Calculations on HfZr4 (Immm) (biaxially strained by -2% in the (010) plane) with DFT-HSE06 yield a theoretical energy gap of 0.00 eV.

With DFT-PBEsol, we obtain for Ag2SrO2 (C2/c) (remark: doubtful) an atomic volume of 16.6 Å³ per atom.

Calculations on In2CrN3 (C2/m) with DFT-PBEsol yield an aggregate shear-wave velocity V_S of 3.736 km/s and a θ_D from the mean sound velocity of 549.6 K.

With HSE12s, we obtain for BaAgIn2Ge (Imm2) (with the lattice vectors of BaMgIn2Ge) a theoretical energy gap of 0.00 eV.

Calculations on Y3Zn2Ga (P4/mmm) with SevenNet-0 (machine-learned potential) yield an elastic stiffness constant C44 of 20.19 GPa, a Poisson's ratio (Hill) of 0.361, an isotropic aggregate V_P of 3.976 km/s, an aggregate shear-wave velocity V_S of 1.854 km/s and a θ_D from the mean sound velocity of 218.4 K.

Calculations on rhombohedral potassium niobate with PET-OMAD-S+D3(BJ) (machine-learned potential) yield a lowest q = 0 optical phonon frequency ν_opt (minus sign if imaginary) of 161.1 cm^-1, an isotropic average of the lattice thermal conductivity tensor at room temperature of 9.180 W m-1 K-1, a phonon thermal conductivity perpendicular to the c-axis at room temperature of 9.283 W m-1 K-1, a c-axis lattice thermal conductivity at room temperature of 8.976 W m-1 K-1 and an isotopically pure lattice thermal conductivity κ_pure at room temperature, averaged over x, y and z of 9.227 W m-1 K-1. Experimentally, KNbO3 (orthorhombic, Amm2) has a thermal conductivity of 4 W/(m K).

Calculations on SrCaSb (I4/mmm) (P = 6 GPa) with vdW-DF-C09 (remark: without LO-TO splitting) yield a highest optical phonon frequency at Γ of 243 cm^-1.

Calculations on ZrRuC (P-62m) with MS0 yield an enthalpy of formation of -0.27 eV atom⁻¹.

Calculations on ZrFePt2 (C2/m) with SCAN+rVV10 yield an electronic DOS in a window of about ±0.4 eV centered on the Fermi energy of 0.447 states/eV per atom, a degree of spin polarisation around E_F of -48.94 % and a highest spin moment of any atom of 2.733 μB.

With DFT-PBEsol, we obtain for scandium aluminate (R3c) a θ_D from the mean sound velocity of 779.8 K.

Calculations on In2Al2As3Sb (R3m) with DFT-HSE06 yield a theoretical E_g^dir of 0.233 eV.

With DFT (LDA), we obtain for Li2AgIrCl6 (P-3m1) a hole eff. mass (directional harmonic avg.) of 2.125 m₀.

Calculations on K3H2F (P-3m1) with PET-MAD-S 1.6 (machine-learned potential) (remark: without LO-TO splitting) yield a highest optical phonon frequency at Γ of 801 cm^-1.

Calculations on MgCd3S2Te2 (P3m1) with MACE-MPA-0 (machine-learned potential) yield an elastic stiffness constant C44 of 12.57 GPa, a Poisson's ratio (Hill) of 0.345, an isotropic aggregate V_P of 3.583 km/s, an aggregate shear-wave velocity V_S of 1.744 km/s and a θ_D from the mean sound velocity of 185.8 K.

Calculations on GaAl3AsSb3 (Amm2) (P = 1 GPa) with DFT-r2SCAN (remark: without LO-TO splitting) yield a highest optical phonon frequency at Γ of 359 cm^-1.

Calculations on HfV2Al3In (Fmm2) with LAK (remark: doubtful: it includes the strain energy of another functional's geometry) yield an enthalpy of formation of -0.24 eV atom⁻¹.

With WC, we obtain for V2RhGa (P4/mmm) (remark: doubtful: it includes the strain energy of another functional's geometry) an enthalpy of formation of -0.34 eV atom⁻¹.

Calculations on CaCd2O3 (P-3m1) with DFT-HSE06 yield a theoretical energy gap of 2.08 eV.

Calculations on Tl3Cd2Cl7 (I4/mmm) with SevenNet-0 (machine-learned potential) yield a lowest q = 0 optical phonon frequency ν_opt (minus sign if imaginary) of -27.22 cm^-1.

Calculations on Ca4SbTe2Cl (I4/mmm) with DFT-PBEsol yield an elastic stiffness constant C13 of 14.26 GPa, an elastic stiffness constant C33 of 64.28 GPa, an elastic stiffness constant C44 of 17.01 GPa, a Poisson's ratio (Hill) of 0.240, an isotropic aggregate V_P of 4.119 km/s and an aggregate shear-wave velocity V_S of 2.408 km/s.

Calculations on LaYSn2 (P4/mmm) with WC yield a theoretical energy gap of 0.00 eV.

Calculations on BaY (P-3m1) with DFT-HSE06 (remark: doubtful) yield a mean carrier speed at the Fermi energy of 2.280 10⁵ m/s.

With DFT-r2SCAN, we obtain for In6NP2As3 (P3m1) ((0001) plane strained biaxially by +2%, remaining dimensions unchanged) a mean distance to the closest neighbouring atom of 2.519 Å, a shortest In–neighbor distance in the first coordination shell of 2.170 Å and a longest In–neighbour distance in the first coordination sphere of 2.659 Å.

Calculations on SrCoO6Cl (P312) with PET-OMat-S (machine-learned potential) yield an atomic volume of 12.0 Å³ per atom.